First-principles data

Within B3LYP-D4/C-PCM, the third transition state in the aqueous cleavage of the Si-O bond of SiF3-OSi(OH)3 (a cluster model of SiO2) by water (4 further explicit waters, in pure water, associative path; at this point: H transfer) is found to have a Si-O distance (bond to the leaving group) of 1.859 Å and a magnitude of the imaginary frequency of 530 cm-1.

Within r2SCAN on r2SCAN+rVV10 geometries, a slab model of the orthorhombic Pca21 Hf0.5Zr0.5O2 (001) surface (free-standing, 6 cation layers) (polar axis c, Hf and Zr in alternate planes, 1×2 cell, with 2 × (OH⁻ added on the positive face and H⁺ added on the negative face), doped with 1 N for O and 1 F for O per 53 Å² cell, dopants in the middle layers) (remark: not checked against measurements; sensitive to the arrangement of H; its sign can depend on which middle layer the dopants took) is found to have a change on doping in the vacuum-level step (polarization's positive face minus polarization's negative face) of -0.25 eV.

Within transition-state theory on r2SCAN+rVV10, the reaction N2H4 → NH2* + NH2* (dissociative adsorption) on pristine Pd(111) surface (1.05 nm² simulation cell) (remark: this method missed its lab check on barriers; r2SCAN+rVV10's magnetism here may be an artefact) is found to have a log10 of the rate constant of crossing the barrier in s⁻¹ (from the adsorbed state, 100 °C) of 1.8, a log10 of the rate constant of crossing the barrier in s⁻¹ (from the adsorbed state, 200 °C) of 4.1, a log10 of the rate constant of crossing the barrier in s⁻¹ (from the adsorbed state, 300 °C) of 5.6 and a log10 of the rate constant of crossing the barrier in s⁻¹ (from the adsorbed state, 400 °C) of 6.7.

InGaZnO4 (R3m) with Sc on 6.25% of the Zn sites (7.7×10²⁰ cm⁻³) (crystal with Ga and Zn in separate layers, periodic array of neutral dopants, at the undoped r2SCAN lattice, no spin-orbit coupling) was studied in r2SCAN (remark: not checked against measurements), where its shift of the valence band edge on doping (aligned at the host's cores) equals -0.072 eV, its spectral weight kept by the valence band edge equals 86 %, its share of the valence band edge on Sc equals 0.3 %, its shift of the conduction band edge on doping (aligned at the host's cores) equals 0.006 eV, its spectral weight kept by the conduction band edge equals 99 % and its share of the conduction band edge on Sc equals 0.4 %.

orthorhombic antipolar Hf0.25Zr0.75O2 (space group No. 61, Pbca) containing silicon on 3.12% of its cation sites (0 GPa, Zr24Hf7SiO64 quasirandom supercell, single configuration) was studied in r2SCAN (remark: not checked against measurements), where its shortest edge of the pseudocubic cell equals 5.025 Å, its middle edge of the pseudocubic cell equals 5.089 Å and its longest edge of the pseudocubic cell equals 5.242 Å.

Within LC-ωPBE-D3(BJ)/SMD//B3LYP-D4 with no outer waters, SO4²⁻ binding to [Mo(H2O)6]³⁺ in water to give [Mo(SO4)(H2O)5]⁺ with release of H2O (ligand, in any protonation state: sulfate) (remark: the same calculation in ωB97M-V/SMD missed its lab check; the method's mean absolute error on like measurements is 10.4 log units) is found to have a log10 of the binding constant at 25 °C of 17.2.

Within rev-vdW-DF2, the reaction ZrCl* + H* → Zr* + HCl* on Al-terminated D023-ZrAl3(110) (remark: this method missed its lab check; a lower minimum lies just before the saddle; no saddle was found on the path; the top lies below the separated reactants or products) is found to have an energy of the proposed path's top above the separately adsorbed reactants of 2.59 eV.

Pd on Zr's site in monoclinic ZrO2 [P21/c] (net spin 1 μB at charge -3 and 0 μB at charge -4) was studied in DD-r2SCAN (remark: it has rearranged away from the named sites), where its transition level above valence band (-3/-4) equals 5.11 eV and its transition level below conduction band (-3/-4) equals 0.90 eV.

A Ga atom (neighbours O at 1.84, 1.84, 1.89, 2.00 and 2.11 Å; nearest metal Ga at 2.96 Å) in amorphous-phase Ga2O3 (defect-free, melt-quenched sample 7) was studied in HSE06 ΔSCF on r2SCAN geometries (remark: not checked against measurements; a learned potential made the glass), where its core-level Ga 2p binding-energy shift (relative to its element's mean in the defect-free film) equals 0.07 eV.

an excess Ge atom in non-crystalline WSi2 (largest-void insertion with ionic relaxation, mean of the per-site values) was studied in RPBE on r2SCAN geometries (remark: not checked against measurements; a learned potential made the glass), where its solution energy (against bulk Ge) equals 1.11 eV.

Within harmonic transition-state theory on rev-vdW-DF2, CH2CCH(CH2)O* + O* → CH2CH(O)CCH* + OH* on Ir(100) (remark: this method missed its lab check on barriers) is found to have a log10 of the forward rate constant in s⁻¹ (200 °C, per site at unit coverages) of 5.3, a log10 of the forward rate constant in s⁻¹ (300 °C, per site at unit coverages) of 6.6, a log10 of the forward rate constant in s⁻¹ (400 °C, per site at unit coverages) of 7.5 and a log10 of the backward rate constant in s⁻¹ (300 °C, per site at unit coverages) of 3.6.

Within r2SCAN, Fe_Al at the As core of the 30° Shockley partial dislocation in cubic aluminum arsenide [F-43m, No. 216] (Burgers vector 1/6⟨112⟩, line along ⟨110⟩, glide plane (111), core structure: glide set, with its core atoms paired along the line, one defect per 16.1 Å of line) (remark: this method missed its lab check in Si; includes the potential of a charged line, which depends on the cell) is found to have a binding energy to the dislocation (positive if they attract, Fermi level 0.69 eV above the valence band) of 0.34 eV and a binding energy to the dislocation (positive if they attract, Fermi level 1.05 eV above the valence band) of 0.64 eV.

A phosphorus atom occupying a silicon lattice site paired with a vanadium atom occupying a silicon lattice site in 4H-silicon carbide [P63mc, No. 186] (4H polytype, charge state +1, S = 1/2, both on quasi-cubic Si sites, approximately C1 symmetry) was studied in DD-PBE0 on HSE06 geometries, where its net spin on all the C atoms equals -0.05 electrons, its net spin on all the P atoms equals 0.01 electrons, its net spin on all the Si atoms equals 0.06 electrons and its net spin on all the V atoms equals 0.98 electrons.

A Hf atom (bonded to 6 O at 2.01 to 2.22 Å; 2.2 Å from the defect's centre; 1.1 Å into the orthorhombic Hf0.5Zr0.5O2 from the interface) at an O vacancy (charge +2; at the interface) in a stack of (100)-oriented orthorhombic Hf0.5Zr0.5O2 on amorphous Al2O3 was studied in HSE06 ΔSCF (remark: atoms' shifts narrowly missed their lab check; one small model of the interface; the alloy is an ordered stand-in; the frozen core made Hf's shifts 21% too large in test molecules), where its core-level Hf 4f binding-energy shift (relative to the same atom without the defect) equals 0.88 eV.

Within r2SCAN+rVV10, the etch step F2(g) → F (on a further Ge and a further Si) + F (on the site's neighbour Si), with the surface's Ge-Si parted (the first reaction of F2 near the Ge-Si dimer bond of (*Ge)(*Si)(*SiF)GeF) on Si0.5Ge0.5(100)-(2×1), with one F on each dimer atom (at a site with one Ge that starts bonded to F at 1.75, Si at 2.40, Si at 2.47 and Ge at 2.44 Å, 1.22 nm² cell) (remark: one random arrangement of the alloy) is found to have a change in the cell's outward dipole (with the products adsorbed, from the surface before the step) of -0.01 e Å.

Within HSE06 on r2SCAN geometries, a Zn atom (neighbours O at 1.96, 2.04, 2.10 and 2.30 Å; H at 1.68 Å; nearest metal Zn at 2.67 Å; 1.68 Å from the defect) at interstitial H (charge -1; as H on metal; nearest metals Zn at 1.7 Å, Zn at 1.8 Å, Zn at 2.8 Å, Zn at 3.3 Å and Zn at 3.4 Å) in amorphous Ga-Zn oxide (Ga:Zn = 1:5) (remark: such values missed their lab check; a learned potential made the glass; usually not the lowest form at this charge) is found to have a quadrupole coupling C_Q of ⁶⁷Zn of -20.0 MHz and a field-gradient asymmetry η of 0.23.

the reaction Si3H8* → SiH3SiH2* + SiH3* on Si-terminated TaSi2(10-12) precovered with 3.9 N(CH3)2 per nm² (1.53 nm² cell) was studied in harmonic transition-state theory on r2SCAN+rVV10//rev-vdW-DF2 (remark: the same calculation in rev-vdW-DF2 missed its lab check on clean surfaces' barriers; an adsorbed state may be short-lived; it may split as it lands; the surface itself rearranges; the layer rearranges into a higher form than its reference, and a lower one may exist; only an estimate, as no saddle converged), where its log10 of the forward rate constant in s⁻¹ (200 °C) equals 1.2, its log10 of the forward rate constant in s⁻¹ (300 °C) equals 2.7 and its log10 of the forward rate constant in s⁻¹ (400 °C) equals 3.7.

Within r2SCAN on r2SCAN+rVV10 geometries, an F atom (in F4W; bonded to W, and to Ta of the surface; one of 3 alike) of reacted WF6 (split into F4W (on Ta) and 2 × F (on Ta)) on bare Ta(110) surface (adsorption density 0.81 nm⁻²) (remark: other products may be lower) is found to have a Bader charge of F (ground state) of -0.72 e, a Bader charge of F (with the core hole, counting its charge) of -0.05 e and an adsorbate's gain of Bader electrons with the core hole (which overstates the charge transfer) of 0.65.

Within LDA, Al2Te3 bilayer of the α-In2Se3 type, fourfold side down over fourfold side up, going from AcBbA BcCaB to AcBbA CaAbC stacking by sliding (stacking notation starts at the bottom, capitals mark anions) (remark: not checked against measurements) is found to have a lattice constant (fixed at the lone layer's) of 4.035 Å, a change in the electrostatic potential step (vacuum above minus below) of 33.8 mV, a switchable 2D polarization (half the magnitude of the change in the vertical dipole per area) of 0.150 pC/m, a peak interlayer shear stress of 301 MPa, a 2D elastic constant C11 of one layer of 80.4 N/m and a 2D elastic constant C12 of one layer of 27.4 N/m.

the gas-phase dissociative ionization e⁻ + NbCl5(OMe2) → NbCl4(OMe2)⁺ + Cl + 2 e⁻ was studied in ωB97M-V//ωB97X-D3(BJ) (remark: not checked against measurements), where its thermochemical threshold energy at 0 K equals 10.18 eV.

Within LDA, monoclinic (P21/c) ZrO2 with Zn on 3.12% of the cation sites and Mo on 3.12% of the cation sites (stress-free, one quasi-random Zr30ZnMoO64 cell) (remark: not checked against measurements) is found to have an energy relative to the polar Pca21 phase of -36.2 meV per formula unit.

Within B3LYP-D4/C-PCM, the second intermediate in the aqueous cleavage of the Si-O bond of Si(OSiH3)2(OH)-OH (a cluster model of SiO2) by H2PO4⁻ (3 further explicit waters, etchant at 1 mol/L, associative path; at this point: adduct) is found to have a Si-O distance (bond to the leaving group) of 2.013 Å.

Manganese diffusing by the vacancy mechanism in cubic Os-Al compound OsAl [Pm-3m, No. 221] (at an Al lattice site with a paired Al vacancy, rich limits bounded by the pure elements or by spontaneously forming vacancies, no competing compounds included) was studied in r2SCAN (remark: this method missed its lab check; diffusion in real samples may be far faster), where its activation energy of diffusion with equilibrium vacancies (Os-rich) equals 7.23 eV and its activation energy of diffusion with equilibrium vacancies (Al-rich) equals 8.12 eV.

MoO2Cl2 adsorbed on AlN(10-10), with one F on each top Al and one H on each top N (undissociated, 1.08 molecules/nm²) was studied in r2SCAN+rVV10 (remark: not checked against measurements), where its adsorption energy (negative if bound) equals -0.89 eV.